Computed values

When Ni3HfMg2 (space group P-3m1, No. 164) is calculated with r2SCAN, the D_calc is 7.73 g cm⁻³, the signed distance to the hull of all other phases (positive above) is 96 meV per atom, the E_coh per atom is 4.19 eV atom⁻¹ and the Fermi-level density of states is 0.67 per eV per atom.
When CuCsSe3 (space group P-1, No. 2) is calculated with r2SCAN, the D_calc is 4.77 g cm⁻³ and the E_coh per atom is 2.97 eV atom⁻¹.
When BiSnCs (space group Imm2, No. 44) is calculated with r2SCAN+rVV10, the D_calc is 6.10 g cm⁻³, the signed distance to the hull of all other phases (positive above) is 1 meV per atom and the E_coh per atom is 2.63 eV atom⁻¹.
When KNaHg2Cl6 (space group Pmn21) is calculated with r2SCAN+rVV10, the D_calc is 4.31 g cm⁻³ and the E_coh per atom is 2.53 eV atom⁻¹.
We ran r2SCAN+U on CrPdKF6 (space group F-43m, No. 216) and found that its D_calc is 3.85 g cm⁻³ and its signed distance to the hull of all other phases (positive above) is 30 meV per atom.
When Nb2KCTe2 (space group P-3m1, No. 164) is calculated with r2SCAN, the D_calc is 6.41 g cm⁻³, the signed distance to the hull of all other phases (positive above) is 229 meV per atom, the E_coh per atom is 4.89 eV atom⁻¹ and the Fermi-level density of states is 0.32 per eV per atom.
When Sn2Rb2O3 (space group R-3m, No. 166) is calculated with PBE, the D_calc is 4.40 g cm⁻³ and the E_coh per atom is 3.88 eV atom⁻¹.
When KTaO5Te (space group C2/m, No. 12) is calculated with r2SCAN, the D_calc is 5.31 g cm⁻³, the signed distance to the hull of all other phases (positive above) is 37 meV per atom and the E_coh per atom is 5.35 eV atom⁻¹.
We ran r2SCAN on TaKSe3 (space group P2_1, No. 4) and found that its D_calc is 5.33 g cm⁻³, its signed distance to the hull of all other phases (positive above) is -19 meV per atom, its E_coh per atom is 4.39 eV atom⁻¹ and its Fermi-level density of states is 0.00 per eV per atom.
When 4H-SiC (space group P6_3mc, No. 186) is calculated with r2SCAN, the D_calc is 3.22 g cm⁻³, the signed distance to the hull of all other phases (positive above) is -299 meV per atom and the E_coh per atom is 6.44 eV atom⁻¹. When it is measured, the density is 3.2 g/cm³ (4-layer polytype, ceramic, sintered, mixed 4H/6H, powder with 1.69 wt% O). When SiC (phase not stated) is measured, the cohesive energy is 283 kcal/mol (heat of vaporization).
We ran PBE on InS (space group Pnnm, No. 58) and found that its D_calc is 4.67 g cm⁻³ and its E_coh per atom is 3.20 eV atom⁻¹. As measured, it has a density of 5.2 g/cm³ (orthorhombic, 298 K).
When Hf2Li2CN2 (space group R-3m, No. 166) is calculated with r2SCAN, the D_calc is 9.14 g cm⁻³, the signed distance to the hull of all other phases (positive above) is 21 meV per atom and the E_coh per atom is 5.98 eV atom⁻¹.
When FeZrSb (space group Pnma, No. 62) is calculated with PBE, the D_calc is 8.11 g cm⁻³, the signed distance to the hull of all other phases (positive above) is 46 meV per atom, the E_coh per atom is 5.04 eV atom⁻¹ and the Fermi-level density of states is 0.68 per eV per atom.
We ran r2SCAN on InAgNa2F7 (space group Imma, No. 74) and found that its D_calc is 4.13 g cm⁻³, its signed distance to the hull of all other phases (positive above) is 55 meV per atom and its E_coh per atom is 3.67 eV atom⁻¹.
We ran r2SCAN on Mn4Bi3Sb (space group P63/mmc) and found that its D_calc is 8.48 g cm⁻³, its signed distance to the hull of all other phases (positive above) is 7 meV per atom, its E_coh per atom is 2.87 eV atom⁻¹ and its Fermi-level density of states is 0.39 per eV per atom.
When Ca3PN (space group Pnma) is calculated with r2SCAN, the D_calc is 2.63 g cm⁻³, the signed distance to the hull of all other phases (positive above) is -104 meV per atom and the E_coh per atom is 4.13 eV atom⁻¹.
We ran r2SCAN on BaCo2(PO4)2 (space group R-3) and found that its D_calc is 4.68 g cm⁻³ and its E_coh per atom is 5.49 eV atom⁻¹.
We ran r2SCAN+rVV10 on Zr2Cs3Cl9 (space group R-3m, No. 166) and found that its D_calc is 3.59 g cm⁻³, its signed distance to the hull of all other phases (positive above) is 33 meV per atom and its E_coh per atom is 4.15 eV atom⁻¹.
We ran r2SCAN+rVV10 on SnY3Br5 (space group C2/m, No. 12) and found that its D_calc is 4.50 g cm⁻³, its signed distance to the hull of all other phases (positive above) is 67 meV per atom and its E_coh per atom is 4.41 eV atom⁻¹.
We ran r2SCAN on AuMgSb (space group F-43m, No. 216) and found that its D_calc is 8.38 g cm⁻³, its signed distance to the hull of all other phases (positive above) is -75 meV per atom, its E_coh per atom is 3.04 eV atom⁻¹ and its Fermi-level density of states is 0.13 per eV per atom.
We ran r2SCAN+rVV10 on U3LiSb5 (space group P6_3/mcm, No. 193) and found that its D_calc is 9.76 g cm⁻³, its signed distance to the hull of all other phases (positive above) is -30 meV per atom, its E_coh per atom is 4.36 eV atom⁻¹ and its Fermi-level density of states is 0.81 per eV per atom.
When CrTi4Si3 (space group I4/mcm, No. 140) is calculated with r2SCAN, the D_calc is 4.68 g cm⁻³, the signed distance to the hull of all other phases (positive above) is -5 meV per atom, the E_coh per atom is 5.25 eV atom⁻¹ and the Fermi-level density of states is 0.52 per eV per atom.
We ran r2SCAN on antifluorite Ca2Si and found that its D_calc is 1.96 g cm⁻³, its signed distance to the hull of all other phases (positive above) is -43 meV per atom and its E_coh per atom is 3.49 eV atom⁻¹. Experiment gives Ca2Si (PbCl2 type, Pnma) a density of 2.17 g/cm³.
We ran r2SCAN on MnCaC (space group P4/nmm, No. 129) and found that its D_calc is 3.62 g cm⁻³, its signed distance to the hull of all other phases (positive above) is 51 meV per atom, its E_coh per atom is 4.41 eV atom⁻¹ and its Fermi-level density of states is 0.24 per eV per atom.